Cd3S2Te (space group P3m1, #156) (biaxially strained by -1% in the (0001) plane) was studied in LDA, where its strain energy per atom equals 1.782 meV/atom and its average in-plane normal stress (+ tensile, − compressive) equals -0.955 GPa. anatase-type zirconium oxide (space group I41/amd, #141) (uniaxial [001] strain of -1.5%) was studied in r²SCAN, where its strain energy per atom equals 1.553 meV/atom and its uniaxial stress (+ tensile, − compressive) equals -2.059 GPa. Within PW91, AlBiSc2O6 (space group R32) is found to have a hole eff. mass (directional harmonic avg.) of 4.081 mₑ. Within r²SCAN, Zr2TiNbC2Si2 (space group Pmm2) (+0.8% biaxial strain in the (010) plane) is found to have a V/N of 15.6 Å3/atom.